Simulation summary

Formula & Space group & Case & Theory & Remark & Defect formation energy [eV] \\
\hline
Ga6P2As3Sb & Pmm2, orthorhombic & neutral vacancy on the As sublattice (V_As) (site 2 of 2), 24-atom host supercell, chemical potentials taken from the elemental phases & r²SCAN & - & 3.38 \\
Sr2AgAuO4 & C2/m & neutral F interstitial, 24-atom cell, from the pure elements & GGA-PBEsol & - & -1.21 \\
Ba6PtS5 & C2/m & neutral S vacancy (site 3 of 3), 36-atom cell, from the pure elements & GGA-PBEsol & - & 4.47 \\
Pt2CuGa & I4/mmm, tetragonal & neutral vacancy on the Cu sublattice (V_Cu), 32-atom host supercell, chemical potentials taken from the elemental phases & r²SCAN & - & 0.52 \\
Mg2Ni3Si Laves phase & - & neutral Mg-on-Ni antisite defect (Mg_Ni), 24-atom host supercell, chemical potentials taken from the elemental phases & rev-vdW-DF2 & doubtful: it includes the strain energy of another functional's geometry & 1.74 \\
Pb7SnSe3Te5 & P1, triclinic & neutral Se-on-Pb antisite defect (Se_Pb) (site 5 of 7), 32-atom host supercell, chemical potentials taken from the elemental phases & r²SCAN & - & 2.07 \\
RuPt4 & I4/m, tetragonal & neutral interstitial H (H_i), 30-atom supercell, Pt-rich conditions & r²SCAN & - & 0.65 \\
Ti6TaAlC4 & P-6m2, hexagonal & neutral vacancy on the Ti sublattice (V_Ti) (site 2 of 3), 48-atom host supercell, chemical potentials taken from the elemental phases & mBEEF & doubtful: it includes the strain energy of another functional's geometry & 5.10 \\
Ca2SnGeSe4 & P2/m & neutral Se vacancy (next to 3 Ca, 2 Ge and 1 Sn), 32-atom cell, from the pure elements & PET-OMat-S (machine-learned potential) & - & 2.94 \\
TiNi2Si2 & I4/mmm, tetragonal & neutral Ti-on-Si antisite defect (Ti_Si), 25-atom host supercell, chemical potentials taken from the elemental phases & SevenNet-l3i5 (machine-learned potential) & - & 1.73 \\
Rb2NaRhBr6 & P-3m1, trigonal & neutral interstitial F (F_i), 30-atom host supercell, chemical potentials taken from the elemental phases & r2SCAN+rVV10 & - & -0.98 \\
K2AuBr4 & P4/mmm, tetragonal & neutral vacancy on the Br sublattice (V_Br), 28-atom host supercell, chemical potentials taken from the elemental phases & r²SCAN & - & 1.18 \\
Mg2Sc6C & Fm-3m, cubic & neutral interstitial N (N_i), 36-atom host supercell, chemical potentials taken from the elemental phases & r²SCAN & - & -4.47 \\
Ga3AlP3Sb & Amm2, orthorhombic & neutral Ga-on-Al antisite defect (Ga_Al), 32-atom host supercell, chemical potentials taken from the elemental phases & SevenNet-l3i5 (machine-learned potential) & - & 0.18 \\
CrIr3 & P63/mmc & neutral Ir-on-Cr antisite, 24-atom cell, Ir-rich & PET-OMat-S (machine-learned potential) & - & 0.36 \\
Ag2PbSnCl6 & R3, rhombohedral & neutral vacancy on the Cl sublattice (V_Cl) (site 1 of 2), 30-atom host supercell, chemical potentials taken from the elemental phases & HSE & - & 3.02 \\
Mg2Al2S2Se3 & - & neutral vacancy on the Se sublattice (V_Se) (6-fold site) in a sheet, 36-atom host supercell, chemical potentials taken from the elemental phases & r²SCAN & - & 4.43 \\
BaAl4Se7 & Pc & neutral Se interstitial, 24-atom cell, from the pure elements & MACE-MPA-0 (machine-learned potential) & - & 1.25 \\
Mn2Cr3AlS8 & R-3m, rhombohedral & neutral Mn-on-Cr antisite defect (Mn_Cr), 28-atom host supercell, chemical potentials taken from the elemental phases & r²SCAN & - & 0.57 \\
VW5N6 & P-6m2, hexagonal & neutral vacancy on the W sublattice (v_W) (site 2 of 3), 48-atom host supercell, chemical potentials taken from the elemental phases & r2SCAN+SOC & doubtful: it includes the strain energy of another functional's geometry & -2.95 \\
AuInSn & P63mc, hexagonal & neutral vacancy on the Sn sublattice (V_Sn), 24-atom host supercell, chemical potentials taken from the elemental phases & PET-OMat-S (machine-learned potential) & - & 0.64 \\
Ga6N5As & Cm, monoclinic & neutral vacancy on the Ga sublattice (V_Ga) (site 5 of 6), 24-atom host supercell, chemical potentials taken from the elemental phases & HSE & doubtful: it includes the strain energy of another functional's geometry & 2.90 \\
Cs2GeI4 & I4/mmm, tetragonal & neutral vacancy on the I sublattice (V_I) (next to 1 Ge), 35-atom host supercell, chemical potentials taken from the elemental phases & MS0 & doubtful: it includes the strain energy of another functional's geometry & 2.13 \\
AgCu2SnSe4 & I-42m, tetragonal & neutral vacancy on the Sn sublattice (V_Sn), 32-atom host supercell, chemical potentials taken from the elemental phases & r2SCAN+rVV10 & doubtful: it includes the strain energy of another functional's geometry & 3.56 \\
SnGe8Si3 & Cm, monoclinic & neutral vacancy on the Si sublattice (V_Si) (next to 3 Ge and 1 Si), 24-atom host supercell, chemical potentials taken from the elemental phases & GGA-PBEsol & doubtful: it relaxed to a cell whose proportions differ from the given one's by over 8% & 1.37 \\
IrCo3Si2 & Pmc21, orthorhombic & neutral interstitial O (O_i), 24-atom host supercell, chemical potentials taken from the elemental phases & HSE & doubtful: it includes the strain energy of another functional's geometry & 2.10 \\
MgCdZn4S6 & P3m1, trigonal & neutral interstitial H (H_i), 36-atom host supercell, chemical potentials taken from the elemental phases & vdW-DF2 & doubtful: it includes the strain energy of another functional's geometry & 2.47 \\
Zr3Ge3N8 & Imm2, orthorhombic & neutral interstitial Li (Li_i), 28-atom host supercell, chemical potentials taken from the elemental phases & GGA-PBEsol & - & -0.80 \\
Sc3ZrSn2N2 & P3m1, trigonal & neutral vacancy on the Sn sublattice (V_Sn) (next to 3 Sc, 6 Sn and 3 Zr), 32-atom host supercell, chemical potentials taken from the elemental phases & GGA-PBEsol & - & 2.45 \\
TaFe4Zn & F-43m, cubic & neutral vacancy on the Zn sublattice (V_Zn), 24-atom host supercell, chemical potentials taken from the elemental phases & SevenNet-0 (machine-learned potential) & - & 1.85 \\
YPdAuIn & F-43m, cubic & neutral Au-on-Pd antisite defect (Au_Pd), 32-atom host supercell, chemical potentials taken from the elemental phases & MACE-MPA-0 (machine-learned potential) & - & 0.15 \\
Pt3Pd13 & Amm2, orthorhombic & neutral vacancy on the Pd sublattice (V_Pd) (site 7 of 7), 32-atom supercell, Pt-rich conditions & GGA-PBEsol & - & 1.31 \\